Crystal	Symmetry	Case	Functional	Remark	Longitudinal acoustic velocity (polycrystalline average) [km/s]	Polycrystalline transverse sound velocity [km/s]	Debye temperature Θ$_{D}$ from the average sound velocity [K]
ordered Sr$_{3}$Mg$_{1.5}$Zn$_{0.5}$Cu	Cmmm, No. 65	-	HSE06	-	3.368	1.874	194.3
Ti6PdSb	Pm-3	-	MACE-MPA-0 (machine-learned potential)	-	5.870	2.899	378.6
MnRuPtAl	F$\bar{4}$3m, No. 216	-	PET-OMat-S (machine-learned potential)	-	5.439	2.955	407.2
CoPt2Sn	P4/mmm	-	PBEsol	not the ground state	4.641	2.418	327.2
Nb$_{6}$MoSn	Pm$\bar{3}$, No. 200	-	PBEsol	-	5.651	2.845	364.8
Ba$_{2}$MgSeO$_{6}$	Fm$\bar{3}$m, No. 225	-	PET-OMAD-S (machine-learned potential)	-	6.082	3.547	504.6
ordered YAgTe$_{1.5}$Se$_{0.5}$	Cm, No. 8	-	PBEsol	-	3.485	1.894	209.8
In$_{2}$Al$_{4}$AsP$_{3}$Sb$_{2}$	C2, No. 5	-	PBEsol	-	5.125	2.788	316.6
ordered Ta$_{0.5}$Nb$_{1.5}$Au$_{3}$	Amm2, No. 38	-	PBEsol	-	4.146	1.944	253.3
Ra$_{2}$MgSeO$_{6}$	Fm$\bar{3}$m, No. 225	-	PET-MAD-S 1.6 (machine-learned potential)	-	5.336	3.231	450.5
Ir4Pd2In5Ga	I4/mmm	-	PBEsol	-	4.345	2.087	275.8
LiCu2Si	Fm-3m	at 5 GPa	PET-OMAD-S (machine-learned potential)	-	5.813	3.064	458.8